clean (100)-oriented TiN surface, tricarbonyl(cycloheptatriene)molybdenum adsorbed, 1.16 nm² surface unit cell; r2SCAN+rVV10 (remark: the adsorbed molecule has a nearly broken bond); shortest distance from the molecule's Mo to the surface's N: 2.10 Å; shortest distance from the molecule's C to the surface's Ti: 2.57 Å; elongation of the molecule's most stretched Mo-C bond on adsorption: 92 %; net Bader charge of the adsorbed molecule: -1.02 e